Task: estimate the r²SCAN+rVV10 result for wurtzite GeC (space group P63mc).
Answer: magnetic moment per atom 0.00 μB per atom

Q: What does optB88-vdW give for MoTc7As15Te (space group Pm)?
A: The formation energy from the elements is -0.13 eV atom⁻¹.